Calculated properties

[harmonic transition-state theory on RPBE//rev-vdW-DF2] transfer of one chlorine atom from SiHCl₃* to the surface, leaving SiHCl₂*, on Co/Si-terminated CoSi(100) with Si preadsorbed at an areal density of 13.7 nm⁻², surface cell area 1.17 nm² (remark: the saddle is mainly another motion than the bond's breaking): log10 of the reverse reaction rate per site in s⁻¹ at unit coverages and 300 °C = -7.0, log₁₀ of the surface reaction probability per collision from the gas phase at 300 °C = -14.3
[harmonic transition-state theory on r²SCAN+rVV10//rev-vdW-DF2] the reaction AlH(CH3)2* → AlH(CH3)* + CH3* on Al-terminated RuAl(100) precovered with 1.9 PF3 per nm², 1.07 nm² cell (remark: the same calculation in rev-vdW-DF2 missed its lab check on clean surfaces' barriers): log10 of the reverse reaction rate per site in s⁻¹ at unit coverages and 300 °C = 9.7, log10(reaction probability per collision from the gas) at 300 °C, site blocking by the layer ignored = 0.0
[harmonic transition-state theory on rev-vdW-DF2] reaction Ru(cyclo[CH2CHCHCHCHCH])(PhEt)* → Ru(PhEt)* + cyclo[CH2CHCHCHCHCH]* on Ru(0001), PhEt: ethylbenzene (remark: this method missed its lab check on barriers; only an estimate, as no saddle converged): log10 of the reverse reaction rate per site in s⁻¹ at unit coverages and 300 °C = 3.1
[harmonic transition-state theory on r²SCAN+rVV10//rev-vdW-DF2] reaction Sc(CH3)Cp2* → ScCp2* + CH3* on Al/Sc-terminated Al3Sc(111) (remark: the same calculation in rev-vdW-DF2 missed its lab check on barriers): log10 of the reverse reaction rate per site in s⁻¹ at unit coverages and 300 °C = 8.5
[harmonic transition-state theory on optB88-vdW//rev-vdW-DF2] reaction CHCCCHCHO* + O* → CHCCCHCO* + OH* on the Ir(100) surface (remark: the same calculation in rev-vdW-DF2 missed its lab check on barriers; a lower minimum than the products' lies just after the saddle): log10 of the reverse reaction rate per site in s⁻¹ at unit coverages and 300 °C = 0.1
[harmonic transition-state theory on rev-vdW-DF2] CH₃CH₂I* dissociation to CH₂CH₂I* + H* on F/Mo(110) with 10.7 F atoms/nm², surface cell area 1.12 nm² (remark: this method missed its lab check on clean surfaces' barriers; the layer rearranges into a higher form than its reference, and a lower one may exist; an adsorbed state may be short-lived; the layer has a lower arrangement that the search missed; the barrier may be too high, as the path starts above the reactants' lowest state): log10 of the reverse reaction rate per site in s⁻¹ at unit coverages and 300 °C = 4.5
[harmonic transition-state theory on RPBE//rev-vdW-DF2] the reaction Si3H8* → SiH3SiH2* + SiH3* on Ni-terminated δ-Ni2Si(100) (axes b < a < c) precovered with 5.7 CO per nm², 1.05 nm² cell (remark: the layer rearranges into a higher form than its reference, and a lower one may exist; the barrier may be too high, as the path starts above the reactants' lowest state): log10 of the reverse reaction rate per site in s⁻¹ at unit coverages and 300 °C = -6.0
[harmonic transition-state theory on RPBE//rev-vdW-DF2] CH₃CH₂I* dissociating to CH₃CHI* + H* on Rh(111) at 2.5 Me-amd/nm², 1.57 nm² cell, Me-amd: N,N'-dimethylacetamidinate (remark: the barrier may be too high, as the path starts above the reactants' lowest state): log10 of the reverse reaction rate per site in s⁻¹ at unit coverages and 300 °C = 10.0
[harmonic transition-state theory on RPBE//rev-vdW-DF2] Al(CH₃CH(CH₂)CH₃)2(EtCp)* → Al(CH₃CH(CH₂)CH₃)2* + (EtCp)* step on Al-terminated NiAl(100) (remark: the path may not begin at the reactant's pose; further bonds break past the saddle): log10 of the reverse reaction rate per site in s⁻¹ at unit coverages and 300 °C = -4.2, log₁₀ of the surface reaction probability per collision from the gas phase at 300 °C = -7.8
[harmonic transition-state theory on RPBE//rev-vdW-DF2] the reaction Si3H8* → SiH3SiH2SiH2* + H* on Si-terminated tetragonal MoSi2(112) precovered with 6.5 Br per nm², 1.24 nm² cell (remark: the surface itself rearranges; the layer rearranges into a higher form than its reference, and a lower one may exist; the layer has a lower arrangement that the search missed): log10 of the reverse reaction rate per site in s⁻¹ at unit coverages and 300 °C = 3.2
[harmonic transition-state theory on optB88-vdW//rev-vdW-DF2] bimolecular surface reaction of Al(CH₃)₂ and NiCl₂ adsorbates to Al(CH₃)₂Cl and NiCl adsorbates on the (111) face of nickel (remark: the same calculation in rev-vdW-DF2 missed its lab check on barriers; a bond is so stretched that an adsorbate may be little more than its pieces; a pose with a barely broken bond is lower; only an estimate, as no saddle converged): log10 of the reverse reaction rate per site in s⁻¹ at unit coverages and 300 °C = 12.1
[harmonic transition-state theory on optB88-vdW//rev-vdW-DF2] reaction SiH3CH3* → CH3* + SiH3* on Ni/Si-terminated NiSi(111) precovered with 1.9 Me-amd per nm², 1.54 nm² cell, Me-amd: N,N'-dimethylacetamidinate (remark: the same calculation in rev-vdW-DF2 missed its lab check on clean surfaces' barriers; the layer rearranges into a higher form than its reference, and a lower one may exist; the barrier may be too high, as the path starts above the reactants' lowest state; the search may have missed a lower arrangement of the layer; only an estimate, as no saddle converged): log10 of the reverse reaction rate per site in s⁻¹ at unit coverages and 300 °C = -9.9